Calculations on Si-Si bond cleavage in Si(SiH₃)F₂-SiH₃ (a cluster model of silicon) by F⁻ in aqueous solution (1 extra explicit H2O, 1 M etchant, associative mechanism) with ωB97M-V/SMD//B3LYP-D4 (remark: this method missed its lab check; no saddle was found, so a constrained structure stands in for it; with so few waters the separated reactants lie too high, so the etchant seems too reactive) yield an electronic energy of the Si–F bond-forming first transition state with respect to the separated reactants of -15.6 kJ mol⁻¹, a relative electronic energy of TS2 (Si–Si scission, separated reactants = 0) of -36.4 kJ mol⁻¹ and a third-transition-state electronic energy relative to separated reactants, Si-O bond making with H transfer of -32.4 kJ mol⁻¹.
Calculations on the Si–N scission of a water-solvated silicon nitride cluster (Si(NH₂)₂(OH)-NH₂) by H₃PO₄ in combination with the H₃O⁺ cation (associative mechanism, 3 additional explicit waters, preformed etchant complex at 1 mol/L) with ωB97M-V/SMD//B3LYP-D4 (remark: this method missed its lab check; no saddle was found, so a constrained structure stands in for it) yield an electronic energy of the Si–O bond-forming first transition state with respect to the separated reactants of -91.1 kJ mol⁻¹.
Calculations on aqueous F⁻-assisted H₂O₂ oxidation of the Si-Si bond of SiH(SiH₃)F-SiH₃, a cluster model for silicon (extra explicit H2O: 3, etchant: 1 M and preassociated, oxidation: multistep) with ωB97M-V/SMD//B3LYP-D4 (remark: this method missed its lab check; no saddle was found, so a constrained structure stands in for it) yield an electronic energy of the first transition state (Si–O bond formation with hydrogen transfer) with respect to the isolated reactants of -9.6 kJ mol⁻¹.
Calculations on the reaction of HF with SiF₃–OSiH₃ (model compound for SiO₂) that cleaves the Si–O linkage in aqueous solution (1 M etchant, 4 more waters treated explicitly, associative channel) with ωB97M-V/SMD//B3LYP-D4 (remark: this method missed its lab check; no saddle was found, so a constrained structure stands in for it) yield an electronic energy of the first transition state (Si–F bond formation with hydrogen transfer) with respect to the isolated reactants of -26.5 kJ mol⁻¹.
Calculations on the cleavage of the Si–Br bond in the Si(SiH₃)₃–Br cluster model of halogen-etched silicon by HF₂⁻ in aqueous solution (1 M etchant, 3 more waters treated explicitly, associative channel) with ωB97M-V/SMD//B3LYP-D4 (remark: this method missed its lab check; no saddle was found, so a constrained structure stands in for it) yield an electronic energy of the Si–F bond-forming first transition state with respect to the separated reactants of -41.4 kJ mol⁻¹ and an electronic energy of TS2 (Si-Br bond cleavage) relative to the separated reactants of -84.9 kJ mol⁻¹.
Calculations on Ge–Si scission in SiGe by F⁻(aq) with NH₄⁺(aq) (cluster model: GeH₂(OH)-SiH₃) (associative mechanism, 3 additional explicit waters, preformed etchant complex at 1 mol/L) with ωB97M-V/SMD//B3LYP-D4 (remark: this method missed its lab check; no saddle was found, so a constrained structure stands in for it) yield an electronic energy of the Ge–F bond-forming first transition state with respect to the separated reactants of -11.1 kJ mol⁻¹ and an electronic energy of TS2 (Ge-Si bond cleavage) relative to the separated reactants of 85.1 kJ mol⁻¹.
Calculations on the combined attack of HF and H₃O⁺ on a Sn(OH)F₂-OSn(OH)₃ cluster representing SnO₂ with Sn–O bond rupture in aqueous medium (3 additional explicit water molecules, 1 M preassociated etchant, incoming ligand binds to the metal first) with ωB97M-V/SMD//B3LYP-D4 (remark: this method missed its lab check; the vibrations don't confirm a saddle; includes the metal's uptake of water; the metal may hold too few waters; forms with a further bridge, which can be much lower, were left out) yield an electronic energy of the first transition state (Sn–F bond formation with hydrogen transfer) with respect to the isolated reactants of -192.0 kJ mol⁻¹.
Calculations on the breaking of the silicon-silicon bond in SiH₂(SiH₃)-SiH₃ (a molecular model of silicon) by the OH⁻ ion in water (1 extra explicit H2O, 1 M etchant, associative mechanism) with ωB97M-V/SMD//B3LYP-D4 (remark: this method missed its lab check; the vibrations don't confirm a saddle; with so few waters the separated reactants lie too high, so the etchant seems too reactive) yield an electronic energy of the Si–O bond-forming first transition state with respect to the separated reactants of -17.2 kJ mol⁻¹.